a-InGaZnO4, reaction Ga-O + HBr → Ga-Br + H-O of one molecule with one Ga-O bond, final state for a typical Ga–O bond (1.84 Å), Ga coordinated by 4 O, leaving O coordinated by 2 Ga and 1 Zn, angles to the bond 115° and 122°; r²SCAN+rVV10 (remark: a learned potential made the glass; other bonds change too; the molecule splits at another bond first; the attacked bond doesn't fully break); Ga–O distance for the scissile bond (attacked to departing atom) 2.00 Å; r(Ga_attacked–Br_molecule) 2.87 Å; distance of the transferred hydrogen atom from the molecule's bromine atom 2.66 Å; O(leaving)–H(transferred) distance 1.09 Å